Computed values

1. Li4Ba3Ti2N6 (P2_1/c): r2SCANh theoretical minimum direct band gap 2.25 eV, density 4.60 g/cm³, energy relative to the most stable decomposition products 75 meV/atom
2. Li2BeF4 (Fd-3m): DFT-HSE06 theoretical minimum direct band gap 11.62 eV